Simulation summary

Q: What does DFT-r2SCAN give for Sc3Ga3Al2 in Cmcm?
A: The states at the Fermi level per eV per atom of its element (Sc 3d) is 1.09, the states at the Fermi level per eV per atom of its element (Ga 4s) is 0.030, the states at the Fermi level per eV per atom of its element (Ga 4p) is 0.27 and the states at the Fermi level per eV per atom of its element (Al 3p) is 0.23.

Q: What does r2SCAN+U give for NbUPbO6 in P-31c, #163?
A: The electron density of states mass is 9.2 m_e, the effective density of conduction states at 300 K is 7e+20 per cm³, the distance to the next conduction band of its spin is 0.00 eV, the distance to the conduction bottom of the other spin is 0.22 eV, the hole mass is 11 m_e and the hole density of states mass is 3.7 m_e.

Q: What does DFT-r2SCAN give for BaSiO3 in C2/c, #15?
A: The bulk over shear modulus is 2.04, the longitudinal sound speed is 5.24 km/s, the transverse sound speed is 2.85 km/s, the mean sound speed is 3.18 km/s, the Debye temperature is 367 K and the minimum lattice thermal conductivity is 0.92 W/(m K).

Task: estimate the r2SCAN+rVV10 shifted to the HSE06 gap result for Na3Ho2ScSe6 in C2/m.
Answer: refractive index at 589 nm (perpendicular to the ab plane) 2.43, refractive index at 589 nm (along b) 2.65 and refractive index at 589 nm (along a) 2.65

Q: What does DFT-HSE06 give for β-Ti2Se?
A: The calculated band gap is 0.00 eV.

Task: estimate the r2SCAN+rVV10 result for ThHg2Rb2I6 in C2/m, #12.
Answer: energy of formation -1.18 eV per atom

Task: estimate the DFT-r2SCAN result for Re3K2S6 in C2/c, #15.
Answer: calculated least direct gap with spin-orbit coupling 1.64 eV

Task: estimate the DFT-r2SCAN result for RbGaBP2O9H in P21/c, #14.
Answer: nearest neighbours (H–O) 0.96 Å, nearest neighbours (B–O) 1.46 Å, nearest neighbours (P–O) 1.51 Å, nearest neighbours (Ga–O) 1.91 Å and nearest neighbours (Rb–O) 2.93 Å

Q: What does r2SCAN+U give for Na2UO5B in Cmcm, #63?
A: The electron mass (along c) is 3.9 m_e and the electron mass (along b) is 9.1 m_e.

Q: What does r2SCAN+rVV10 give for C3H5NO in P21/c?
A: The electrons per atom (filled shells, N 2p) is 4.1 and the band centre from the valence band top (filled shells, N 2p) is -4.59 eV.

Q: What does r2SCAN+rVV10 give for LaFr3Br6 in P42/m, #84?
A: The volume is 41.0 Å³ per atom.

Task: estimate the r2SCAN+rVV10 result for EuCa3I8 in R-3m, #166.
Answer: net moment 0.58 μB per atom

Q: What does DFT-r2SCAN give for ZnP4O11 in P-1, #2?
A: The mean Bader basin volume (Zn) is 8.7 Å³, the mean Bader basin volume (P) is 2.9 Å³ and the mean Bader basin volume (O) is 16.1 Å³.

Task: estimate the DFT-r2SCAN result for Au4In2SnBi in Fmmm.
Answer: permittivity at 633 nm (ε1) -25 and permittivity at 633 nm (ε2) 26

Task: estimate the DFT-r2SCAN result for AlAg2MgSr in I-4m2, #119.
Answer: permittivity at 633 nm (ε1) -18 and permittivity at 633 nm (ε2) 8.4

Task: estimate the DFT-r2SCAN result for Sc6CS2 in P21/c, #14.
Answer: resistivity times mean free path along worst axis 39.0 ×10⁻¹⁶ Ω m² and spin polarisation of current 13 %

Q: What does r2SCAN+U give for VGaCsF6 in P312, #149?
A: The mean Bader charge (Cs) is 0.95 e, the mean Bader charge (Ga) is 2.18 e, the mean Bader charge (V) is 1.62 e and the mean Bader charge (F) is -0.79 e.

Task: estimate the r2SCAN+rVV10 result for SnRb2I2Br4 in I4/m, #87.
Answer: mean electron mass 0.43 electron masses

Q: What does r2SCAN+U give for FeCsSbF6 in P1, #1?
A: The site moments (Fe) is 3.36 μB.

Q: What does DFT-r2SCAN give for MoGdO4Cl in C2/m, #12?
A: The electron density of states mass is 1.6 m_e, the effective density of conduction states at 300 K is 4.9e+19 per cm³, the distance to the next conduction band of its spin is 0.28 eV, the hole mass is 1.8 m_e, the hole density of states mass is 9.9 m_e and the effective density of valence states at 300 K is 7.8e+20 per cm³.

Q: What does DFT-r2SCAN give for Ti2HfSi2 in P4/mbm, #127?
A: The plasma frequency is 3.77 eV, the rms Fermi velocity is 3.44 ×10⁵ m/s, the resistivity times mean free path is 12.5 ×10⁻¹⁶ Ω m², the lowest plasma frequency is 3.06 eV, the highest plasma frequency is 4.90 eV and the resistivity times mean free path along best axis is 7.63 ×10⁻¹⁶ Ω m².

Task: estimate the r2SCAN+rVV10 result for NbOF3 in Aem2, #39.
Answer: mean Bader basin volume (Nb) 8.9 Å³, mean Bader basin volume (O) 14.2 Å³ and mean Bader basin volume (F) 13.5 Å³

Task: estimate the r2SCAN+rVV10 result for HgBiKSe3 in P21/m, #11.
Answer: volume 30.3 Å³ per atom

Q: What does r2SCAN+rVV10 give for CuNiSr2 in P63/mmc, #194?
A: The calculated band gap is 0.00 eV.

Task: estimate the DFT-r2SCAN result for Ag5As in Cm, #8.
Answer: mean interband ε2 from 800 to 2500 nm 39

Q: What does DFT-r2SCAN give for AlCu5La6 in Cmmm, #65?
A: The volume is 24.7 Å³ per atom.

Task: estimate the DFT-r2SCAN result for the 99Ru Mössbauer spectrum of GdRuC2 in Cmcm.
Answer: isomer shift against Ru metal (Ru) -0.17 mm/s, quadrupole coupling (Ru) 0.67 mm/s, field gradient Vzz (Ru) 8.62 ×10²¹ V/m² and field gradient's asymmetry (Ru) 0.82

Q: What does r2SCAN shifted to the HSE06 gap give for ZrNp3Rb2O12 in R-3m, #166?
A: The onset of direct absorption at 1 per μm is 4.21 eV, the calculated onset above band gap is 0.73 eV, the onset of direct absorption at 10 per μm is 4.48 eV, the direct absorption at 589 nm is 0.00 per μm and the efficiency of an ideal solar cell 0.5 μm thick by direct absorption is 0.1 %.

Task: estimate the r2SCAN+U+rVV10 result for FeCsSbCl6 in C2, #5.
Answer: site moments (Fe) 3.62 μB

Q: What does DFT-r2SCAN give for Ga3NbSc4 in I4/mcm, #140?
A: The states at the Fermi level is 0.40 per eV per atom.

Q: What does DFT-r2SCAN give for La7Rh3 in P63mc?
A: The elastic constant (C11) is 67.9 GPa, the elastic constant (C12) is 41.9 GPa, the elastic constant (C13) is 31.9 GPa, the elastic constant (C33) is 64.2 GPa and the elastic constant (C44) is 9.8 GPa.

Q: What does DFT-r2SCAN give for Pd4SrBa8 in C2/m, #12?
A: The nearest neighbours (Ba–Pd) is 3.17 Å and the nearest neighbours (Ba–Sr) is 4.61 Å.